Simulation summary

compound & symmetry & theory & HSE06 Fermi surface complexity factor for electrons & m_e* (HSE06, lightest direction) [m_e] & largest principal electron effective mass (HSE06) [m_e] & minimum vertical separation between the two lowest conduction bands near the CBM (HSE06) [eV] & assured n-type complexity factor calculated with the HSE06 hybrid functional & assured m*_DOS,e (HSE06) [m_e] \\
\hline
barium niobium oxide (Ba4Nb2O9) & P63/m & HSE & 3.3 & 1.11 & 1.13 & 0.01 & 3.2 & 2.45 \\